Calculated properties

a-InGaZnO4 cooled at a rate of 3 × 10¹² K/s, O atom (bonded to 1 In, 1 Ga and 1 Zn; to 2 Ga and 1 Zn without the defect; 2.72 Å from the defect) at an O vacancy holding one H (charge +1; as H on metal; the missing O was bonded to 1 In, 1 Ga and 1 Zn; nearest metals In at 1.7 Å, Ga at 2.1 Å, Zn at 2.2 Å, Zn at 2.8 Å and Ga at 3.0 Å) by HSE06 on r²SCAN geometries (remark: such values missed their lab check; a learned potential made the glass) -> ¹⁷O QCC (C_Q) 5.45 MHz